Ba3SrCu4O6 (barium strontium copper oxide) (space group #1) was studied in optB88-vdW (remark: doubtful: it includes the strain energy of another functional's geometry), where its mixing energy relative to Ba2Cu2O3 and Sr2Cu2O3 in the C2/m structure equals 4.132 meV atom⁻¹. Within hybrid DFT (HSE06), BaSrCu2O3 (space group P-1) is found to have a mixing energy relative to Ba2Cu2O3 and Sr2Cu2O3 in the C2/m structure of 9.991 meV atom⁻¹.